Calculated properties

Calculations on monoclinic Ca3MgB8O16 in P21 with DFT-r2SCAN yield a bulk modulus B0 of 170 GPa.
With DFT-r2SCAN, we obtain for tetragonal Lu2Ir5InB2 in P4/mbm a bulk modulus B0 of 221 GPa.
Calculations on orthorhombic MnPdPt2O6 in Cccm with r2SCAN+U yield a bulk modulus B0 of 191 GPa.
Calculations on CaFe2As2 in P-3m1 with DFT-r2SCAN yield a bulk modulus B0 of 69 GPa.
Calculations on orthorhombic CdTi2O5 in Cmcm with DFT-r2SCAN yield a bulk modulus B0 of 173 GPa.
With r2SCAN+D4, we obtain for AlSiS in R-3m a bulk modulus B0 of 41 GPa.
With r2SCAN+U, we obtain for orthorhombic MnFe2O5 in Cmcm a bulk modulus B0 of 188 GPa.
Calculations on tetragonal Zn2SbI in I-42d with DFT-r2SCAN yield a bulk modulus B0 of 32 GPa.
With DFT-r2SCAN, we obtain for monoclinic PtHfO4 in P2/c a bulk modulus B0 of 223 GPa.
With r2SCAN+rVV10, we obtain for cubic (NO)(AsF6) in Pa-3 a bulk modulus B0 of 28 GPa.
With DFT-r2SCAN, we obtain for orthorhombic GePS in Pnma a bulk modulus B0 of 35 GPa.
With r2SCAN+rVV10, we obtain for orthorhombic Ba3Bi2 in Pnma a bulk modulus B0 of 25 GPa.